Computed values

Compound & Symmetry & Theory & Calculated band gap [eV] \\
\hline
orthorhombic Cs2Sr2TiTa2O10 & Fmm2, no. 42 & DFT (r2SCAN) & 2.6 \\
monoclinic Sr2Cd2As3 & C2/m, no. 12 & HSE06 with spin-orbit coupling & 0.8 \\
tetragonal ZrIn2SiTe & P4/nmm, no. 129 & r2SCAN+rVV10 & 0.0 \\
trigonal MgNi3In2 & P-3m1, no. 164 & DFT (r2SCAN) & 0.0 \\
tetragonal AgBe2InTe4 & I-4, no. 82 & r2SCAN+rVV10 & 1.2 \\
tetragonal HfGeO4 & I4_1/amd, no. 141 & DD-r2SCANH with spin-orbit coupling & 7.5 \\
monoclinic PbThO4 & C2/c, no. 15 & HSE06+D3 & 3.1 \\
triclinic GdY6HfSi8O28 & P1, no. 1 & hybrid DFT (HSE06) & 1.2 \\
triclinic FeSi15H14 & P1, no. 1 & hybrid DFT (HSE06) & 1.8 \\
orthorhombic Pd2AlO6 & Pbcn, no. 60 & DFT (r2SCAN) & 0.0 \\
Ge5O(AsO4)6 & R-3c & G0W0 with spin-orbit coupling & 6.1 \\
RbCuBeTe2 & Cmme & r2SCAN+rVV10 & 1.9 \\
trigonal In2(CN2)3 & P312, no. 149 & hybrid DFT (HSE06) & 2.4 \\
Ba4Mg3AsO & I4/mcm & hybrid DFT (HSE06) & 0.0 \\
rhombohedral CaHgO2 & R-3m, no. 166 & hybrid DFT (HSE06) & 3.9 \\
triclinic La8Ti7IrNb7WO48 & P1, no. 1 & r2SCANh & 2.0 \\